First-principles data

With rev-vdW-DF2, we obtain for subsurface H interstitial at the Sc-terminated ScSi(010) surface (axes c < a < b, the most weakly bound atom of an adsorbed layer of 10.3 H atoms/nm² (6 per cell), with the others left on the surface, most stable site 2.15 to 4.3 Å deep) a signed vertical distance of H above the clean slab's top atoms of -3.62 Å, a minimum H–Sc interatomic distance of 2.11 Å, a minimum H–Si interatomic distance of 2.46 Å, a nearest-neighbor H–H distance between this atom and the rest of the layer of 5.07 Å and an atoms-in-molecules (AIM) charge of hydrogen of -0.58 e. Calculations on an F atom (in CHF; bonded to C) of reacted CHF3 (split into CHF (on N) and 2 × F (on Si)) on clean β-Si3N4(0001) surface (surface concentration Γ = 0.67 nm⁻²) with HSE06 ΔSCF on r²SCAN+rVV10 geometries (remark: not checked against measurements; the surface is metastable, as it has a lower form; other products may be lower; less sure, as electrons probably drifted into a level that the hole pulls down) yield a F 1s core-level shift (CLS) from the line of F bound to C in gas-phase CHF3 of -0.67 eV. With collision-limit rate theory on ωB97M-V//ωB97X-D3(BJ), we obtain for the gas-phase ligand exchange Co(Me-amd)2 + Zn(C2H5)2 → Co(Me-amd)(C2H5) + Zn(Me-amd)(C2H5) (Me-amd: N,N'-dimethylacetamidinate) (remark: not checked against measurements; no saddle was found, and the real rate may be far lower; a ground state's spin is unsure) an upper limit to log₁₀ k at 100 °C (high-pressure limit, k in cm³ molecule⁻¹ s⁻¹) of -17.2, an upper limit to log₁₀ k at 200 °C (high-pressure limit, k in cm³ molecule⁻¹ s⁻¹) of -15.3, an upper limit to log₁₀ k at 300 °C (high-pressure limit, k in cm³ molecule⁻¹ s⁻¹) of -14.1 and an upper limit to log₁₀ k at 400 °C (high-pressure limit, k in cm³ molecule⁻¹ s⁻¹) of -13.2. Calculations on gaseous Ti(NMe2)3(OSiH3) (name: tris(dimethylamido)(siloxo)titanium) with binary-encounter-Bethe (BEB) theory on G0W0 levels//ωB97X-D3(BJ) (remark: not checked against measurements) yield a 10 eV total electron ionisation (EI) cross-section of 0.814 Å², a 12 eV total electron ionisation (EI) cross-section of 2.21 Å², a 15 eV total electron ionisation (EI) cross-section of 5.74 Å², a 20 eV total electron ionisation (EI) cross-section of 13.8 Å², a 30 eV total electron ionisation (EI) cross-section of 25.3 Å² and a 50 eV total electron ionisation (EI) cross-section of 34.4 Å².